Simulation summary

Formula	Space group	System	Method	Remark	Result
Cs2PtI2Br2	Pmm2	-	GGA-PBEsol	doubtful	m_h* (harmonic average over directions) 2.855 m_0
AsSe2	C2/m	sheet, 1 layer	optB88-vdW	-	m_h* (harmonic average over directions) 0.250 m_0
Sc4Ga2AlBN8	P1	-	GGA-PBEsol	doubtful	m_h* (harmonic average over directions) 1.498 m_0
GeBiSbTe4	Cm	-	r2SCAN+rVV10	-	m_h* (harmonic average over directions) 0.314 m_0
MgZn3C4N8	C2	-	r²SCAN	doubtful	m_h* (harmonic average over directions) 1.461 m_0
Cs4KH5	R-3m	-	r²SCAN	doubtful	m_h* (harmonic average over directions) 0.786 m_0
strontium zirconate	Pnma	-	GGA-PBEsol	doubtful	m_h* (harmonic average over directions) 3.627 m_0
digallium pentatelluride	Cmc21	sheet, 2L	r2SCAN+D3(BJ)	doubtful	m_h* (harmonic average over directions) 0.453 m_0
InAl4GaSe5S	Cm	-	LDA	-	m_h* (harmonic average over directions) 0.376 m_0
Pb5S2I6	C2/m	sheet, 1 monolayer	rVV10	-	m_h* (harmonic average over directions) 2.186 m_0
Cd4Sn2Se3S5	Pm	-	GGA-PBEsol	-	m_h* (harmonic average over directions) 0.383 m_0; excess enthalpy over a mechanical mixture of I-42m Cd2SnSe4 and I-42m Cd2SnS4 1.493 meV per atom
CsRbH2Cl4	I422	-	r²SCAN	doubtful	m_h* (harmonic average over directions) 1.556 m_0
Be6SeS5	P31m	-	rev-vdW-DF2	-	m_h* (harmonic average over directions) 0.795 m_0; VRH shear modulus G 22.84 GPa; Young's modulus (Voigt–Reuss–Hill average) 57.74 GPa; largest normal-mode wavenumber at the simulation cell's Brillouin-zone center 615.4 1/cm; excess enthalpy over a mechanical mixture of P-3m1 BeSe and P-3m1 BeS 3.336 meV per atom; polycrystalline Poisson's ratio ν (Hill average) 0.264
CsRbCa2H6	Fm-3m	-	vdW-DF	-	m_h* (harmonic average over directions) 1.270 m_0; VRH shear modulus G 19.19 GPa; Young's modulus (Voigt–Reuss–Hill average) 44.89 GPa; largest normal-mode wavenumber at the simulation cell's Brillouin-zone center 1230 1/cm; excess enthalpy over a mechanical mixture of Pm-3m RbCaH3 and Pm-3m CsCaH3 1.483 meV per atom; polycrystalline Poisson's ratio ν (Hill average) 0.170
CuAg3Bi2O6	Pc	-	HSE06	doubtful	m_h* (harmonic average over directions) 1.855 m_0
CsKSiH6	F-43m	-	GGA-PBEsol	-	m_h* (harmonic average over directions) 1.414 m_0; VRH shear modulus G 9.32 GPa; Young's modulus (Voigt–Reuss–Hill average) 23.99 GPa; C11 31.81 GPa; C12 12.31 GPa